Calculated properties

Calculations on Cs2TlPdF6 (No. 225) with r2SCAN yield a formation energy of -2.26 eV/atom. Calculations on SrMgAu2 (No. 166) with r2SCAN yield a formation energy of -0.71 eV/atom. With r²SCAN+rVV10, we obtain for Na2Tl3InBr6 (No. 12) a formation energy of -1.16 eV/atom. Calculations on Hf2Pt9Al (No. 123) with r2SCAN yield a formation energy of -1.02 eV/atom. With r2SCAN, we obtain for SrCaPdO3 (No. 44) a formation energy of -2.30 eV/atom. Calculations on GdNi4Si (No. 65) with r2SCAN yield a formation energy of -0.56 eV/atom. With r2SCAN, we obtain for LaBi2O4Cl (No. 123) a formation energy of -2.18 eV/atom. With r2SCAN, we obtain for Er2MgS4 (No. 227) a formation energy of -2.20 eV/atom. With r2SCAN, we obtain for Cu2Zn8Ga (No. 12) a formation energy of 0.06 eV/atom. With r2SCAN, we obtain for ZrPt2Zn3 (No. 191) a formation energy of -0.69 eV/atom. With r2SCAN, we obtain for Hf3Co4Ge2Si2 (Immm) a formation energy of -0.67 eV/atom. Calculations on BaPt3Ge3 (No. 223) with r2SCAN yield a formation energy of -0.64 eV/atom.